DFT-r2SCAN run on InAs (F-43m) with Sn on 3.7% of the In sites (6.6×10²⁰ cm⁻³), periodic array of neutral dopants, at the undoped r2SCAN+rVV10 lattice, no spin-orbit coupling (remark: not checked against measurements) finished: scattering potential of the dopant for conduction electrons (product of cell volume and r.m.s. matrix element, wave vector change 0.60 Å⁻¹, 1.21 eV from the band edge) = 160 eV Å³
scalar-relativistic r2SCAN run on single gas-phase pair of neutral P and Kr atoms, lowest state found, a positive value means Kr is the positive end of the dipole finished: dipole moment with the atoms 0.2 Å apart = 1.74 D, dipole moment with the atoms 0.25 Å apart = -2.98 D, dipole moment with the atoms 0.3 Å apart = -1.17 D, dipole moment with the atoms 0.35 Å apart = -1.34 D, dipole moment with the atoms 0.4 Å apart = 0.48 D, dipole moment with the atoms 0.45 Å apart = 0.46 D
DFT-r2SCAN run on Ag at the bcc Mo Σ11 (332)[1-10] symmetric tilt boundary, X_Mo substitutional at the GB, distance to GB plane 0.7 Å, one X atom per 0.93 nm² (remark: this method missed its lab check) finished: E_seg vs. substitutional solute in bulk Mo (E_seg < 0: segregation favored) = -1.02 eV
r2SCAN with a full core hole run on glassy In2O3, O atom (neighbours In at 2.10 Å (which has 5 O), In at 2.20 Å (6 O), In at 2.24 Å (6 O), In at 2.27 Å (5 O)), defect-free, melt-quenched sample 2, broadened by 1 eV, energy scale aligned to the experimental peak of ZnO (remark: such values missed their lab check; a learned potential made the glass) finished: photon energy at which the O K-edge absorption cross section first reaches 0.25 Mb = 531.82 eV, O K-edge XAS centroid (528–548 eV) = 537.79 eV, oxygen K-edge absorption peak energy (1st of 2 peaks) = 533.7 eV, photon energy of O K-edge absorption peak 2 of 2 = 538.8 eV
harmonic transition-state theory on r2SCAN+rVV10//rev-vdW-DF2 run on reaction Ti(cyclo[CCHCHCHCH])* → Ti* + cyclo[CCHCHCHCH]* on Al-terminated γ-TiAl(110) (remark: the same calculation in rev-vdW-DF2 missed its lab check on barriers; the energy of spin polarization is rev-vdW-DF2's; the slab's lower magnetic state isn't used) finished: log10(k_f/s⁻¹) at 200 °C = -12.2, log10(k_f/s⁻¹) at 300 °C = -7.8, log10(k_f/s⁻¹) at 400 °C = -4.6, log10 of the reverse rate coefficient in s⁻¹ per surface site at 300 °C, for unit coverages of the reacting species = 9.0
PBE0-D3(BJ)//ωB97X-D3(BJ) run on gaseous GeF2, name: difluorogermylene finished: vertical IE = 11.74 eV
ωB97X-D3(BJ) run on gaseous EtCp⁻, singlet, anion of: ethylcyclopentadienyl radical finished: Hirshfeld partial charge on the CH3 unit = -0.05 e, Hirshfeld partial charge on the CH2 unit = -0.05 e, Hirshfeld charge of the C atom with no attached H = -0.14 e, charge on each CH unit by Hirshfeld partitioning = -0.18 e
transition-state theory on rev-vdW-DF2//r2SCAN+rVV10 run on amorphous Ta2O5 with 4.7 OH/nm², reaction O-H* + Ru(EtCp)2 → O-Ru(EtCp)* + EtCpH (Ru(EtCp)2 = bis(ethylcyclopentadienyl)ruthenium) at a full inhibitor layer of bis(dimethylamino)dimethylsilane (bound by SiMe2(NMe2)2 + H* → SiC4H12N* + C2H7N; 3.1 per nm²), less one molecule per cell,, 1.27 nm² surface unit cell, gas-phase pressure of 10 Pa (remark: not checked against measurements; no saddle was found; one patch of a glass that a learned potential made; the products lie above the transition state; the slab has a lower form; with estimated vibrations) finished: base-10 logarithm of the per-site net rate in s⁻¹ at 150 °C, assuming no competing reactions = -21.0, base-10 logarithm of the per-site net rate in s⁻¹ at 250 °C, assuming no competing reactions = -16.1, base-10 logarithm of the per-site net rate in s⁻¹ at 350 °C, assuming no competing reactions = -12.8
DFT-r2SCAN run on A-La2O3, Sb_i diffusion, path: the lowest for long-range travel within one plane, charge -1 (remark: not checked against measurements) finished: lowest eigenvalue of the saddle-point elastic dipole tensor relative to the orientation-averaged ground state (positive for lattice expansion) = 1.3 eV, middle principal value of the elastic dipole difference between the transition state and the orientational average of the ground state, positive for expansion = 2.7 eV, ΔP_max, largest principal elastic dipole of the transition state after subtracting the orientation-averaged ground-state dipole (positive for dilatation of the crystal) = 12.1 eV
RPBE//r2SCAN+rVV10 run on initially bare Al(111), after adsorbing 4.8 I per nm², reaction 1/2 I2(g) → I(surface), 0.83 nm² cell (remark: r2SCAN+rVV10 missed its lab check) finished: mean differential reaction energy over the range from zero to this coverage = -0.97 eV, coverage-averaged reaction energy, 3.6 nm⁻² → this coverage = -0.82 eV
DFT-PBEsol run on Ge-doped polar orthorhombic Hf0.5Zr0.5O2 (Pca2₁) with Ge on 6.25% of cation sites, uniform switching with polar-spacer interchange, (001) film, ε_biax = -3%, one quasirandom Hf15Zr15Ge2O64 cell (remark: the same calculation in r2SCAN+rVV10 missed its lab check; real films switch at far lower fields) finished: intrinsic E_c from the steepest slope of the path (forward) = 12.7 MV/cm, homogeneous-switching coercive field from the path's steepest slope, backward = 12.5 MV/cm
PBE0-D3(BJ)//ωB97X-D3(BJ) run on the gas-phase ligand exchange MoO2F2 + BH3 → MoH(O)2F + BH2F (remark: not checked against measurements) finished: H(products) − H(reactants) at 298 K = -24.2 kJ mol⁻¹
DD-PBE0 run on oxygen interstitial defect in a-Ga-Zn-O, Ga/Zn = 1/2, at a site where it rests at charge 0 as a peroxide ion, with O bonded to Zn at 1.97 Å, Zn at 2.04 Å, Zn at 2.20 Å, and O bonded to Zn at 2.01 Å, Ga at 2.20 Å, Zn at 2.50 Å (remark: a learned potential made the glass; not checked against measurements, and a related check on crystals missed; a single hole may be bound too weakly; one site in one model; includes a lasting rearrangement of the glass) finished: (−1/−2) thermodynamic transition level below the conduction band edge = 1.66 eV, (−1/−2) thermodynamic transition level above the valence band edge = 2.37 eV
RPA@PBEsol//r2SCAN+rVV10 run on hydroxylated (-111) surface of monoclinic HfO2 (2.3 μ1-OH and 2.3 bridging OH per nm²) with 1.5 HCl per nm² adsorbed, reaction HCl(g) → HCl(surface, split or whole), in-plane supercell area: 1.31 nm2 (remark: not checked against measurements) finished: mean differential reaction energy over the range from zero to this coverage = -1.73 eV
r2SCAN+rVV10 run on SiH3(NEt2) adsorbed on Si0.5Ge0.5(100)-(2×1), with one H on each dimer atom, coverage 0.82 per nm², intact (remark: one random arrangement of the alloy) finished: smallest interatomic distance between non-bonded adsorbate H and surface Ge atoms = 3.08 angstrom
DFT-PBEsol run on tetragonal P42/nmc HfO2 with In and Ta substituting 12.5% and 12.5% of the cations, respectively, fully relaxed Hf24In4Ta4O64 supercell, one special quasi-random structure (remark: not checked against measurements; the tetragonal cell is distorted, and is tetragonal only on average) finished: calculated bandgap (counting any defect levels) = 3.62 eV